Simulation summary

[HSE03] triuranium silicide (U₃Si) (space group I4/mcm, tetragonal), (101)-oriented surface, d_slab = 9.7 Å (remark: doubtful: it includes the strain energy of another functional's geometry): γ_surf = 1.78 J m-2
[optB88-vdW] Mo₂WTaP₄ (space group P3m1, trigonal), (112̄0)-oriented surface, d_slab = 4.8 Å (remark: doubtful: it includes the strain energy of another functional's geometry): γ_surf = 2.31 J m-2
[DFT (PBEsol)] GaZnTa₄C₂ (space group P6̄m2, hexagonal), (112̄0)-oriented surface, d_slab = 4.6 Å: γ_surf = 2.86 J m-2
[MACE-MPA-0 (machine-learned potential)] AlCu₂Mn Heusler alloy (space group Fm3̄m, cubic), (110)-oriented surface, d_slab = 6.2 Å: γ_surf = 1.45 J m-2
[HSE06 hybrid DFT] PbZnYb (space group P6₃mc, hexagonal), (101̄0)-oriented surface, d_slab = 12.2 Å (remark: doubtful: it includes the strain energy of another functional's geometry): γ_surf = 1.01 J m-2
[DFT-LDA] SnMgNa₂Se₄ (space group I4̄, tetragonal), (100)-oriented surface, d_slab = 17.2 Å (remark: doubtful: it includes the strain energy of another functional's geometry): γ_surf = 0.41 J m-2
[r2SCAN+D4+SOC] GaBa (space group I4/mmm, tetragonal), (100)-oriented surface, d_slab = 7.3 Å (remark: doubtful: it includes the strain energy of another functional's geometry): γ_surf = 0.69 J m-2
[r2SCAN meta-GGA] BiInAuNi₃ (space group P3m1, trigonal), (112̄0)-oriented surface, d_slab = 6.6 Å: γ_surf = 0.82 J m-2
[DFT (PBEsol)] MgNiO3 (space group R-3), (0001) surface, 9.0 Å film: γ_surf = 0.75 J m-2
[r2SCAN meta-GGA] BiFePb₂O₆ (space group C2/m, monoclinic), (010)-oriented surface, d_slab = 5.7 Å (remark: not the ground state): γ_surf = 0.41 J m-2
[BEEF-vdW] CuRu₄Zr₅ (space group P4/mmm, tetragonal), (101)-oriented surface, d_slab = 12.6 Å (remark: doubtful: it includes the strain energy of another functional's geometry): γ_surf = 2.46 J m-2
[DFT (PBEsol)] Ga₂Ca₂Sr (space group I4/mmm, tetragonal), (100)-oriented surface, d_slab = 9.7 Å: γ_surf = 0.57 J m-2
[r2SCAN+SOC] Pd₂PtLa₂ (space group Immm, orthorhombic), (010)-oriented surface, d_slab = 13.3 Å (remark: doubtful: it includes the strain energy of another functional's geometry): γ_surf = 0.98 J m-2
[r2SCAN+SOC] Ti2Ta (space group P6/mmm), (10-11) surface, 9.1 Å film (remark: doubtful: it includes the strain energy of another functional's geometry): γ_surf = 2.26 J m-2
[vdW-DF] Pd6BBi2 (space group Fm-3m), (111) surface, 14.5 Å film (remark: doubtful: it includes the strain energy of another functional's geometry): γ_surf = 0.66 J m-2
[HSE06 hybrid DFT] CdBiSb (space group P3m1), (11-20) surface, 6.4 Å film (remark: doubtful: it includes the strain energy of another functional's geometry): γ_surf = 0.29 J m-2
[HSE06 hybrid DFT] AgAl6 (space group R-3m), (11-20) surface, 5.7 Å film (remark: doubtful: it includes the strain energy of another functional's geometry): γ_surf = 0.94 J m-2
[OFR2] AgCa₂ (space group I4/mcm, tetragonal), (101)-oriented surface, d_slab = 12.2 Å (remark: doubtful: it includes the strain energy of another functional's geometry): γ_surf = 0.59 J m-2
[HSE06 hybrid DFT] Si4C3Ge (space group Pmn21), (010) surface, 11.5 Å film (remark: doubtful: it includes the strain energy of another functional's geometry): γ_surf = 1.31 J m-2
[DFT (PBEsol)] Al₂PdTi₃ (space group Cmmm, orthorhombic), (100)-oriented surface, d_slab = 7.6 Å: γ_surf = 2.00 J m-2
[DFT (PBEsol)] Sn₂Ag₈Mg (space group C2/m, monoclinic), (110)-oriented surface, d_slab = 7.9 Å: γ_surf = 1.07 J m-2
[HSE06 hybrid DFT] Ga₂Zn₂Pt₂Mg (space group R3̄m, rhombohedral), (112̄0)-oriented surface, d_slab = 10.8 Å (remark: doubtful: it includes the strain energy of another functional's geometry): γ_surf = 1.19 J m-2
[HSE06 hybrid DFT] CuNi₂Mn (space group I4/mmm, tetragonal), (100)-oriented surface, d_slab = 5.4 Å (remark: doubtful: it includes the strain energy of another functional's geometry): γ_surf = 1.56 J m-2
[vdW-DF3-opt2] ZnCo₂Si (space group Fm3̄m, cubic), (110)-oriented surface, d_slab = 7.9 Å (remark: doubtful: it includes the strain energy of another functional's geometry): γ_surf = 1.89 J m-2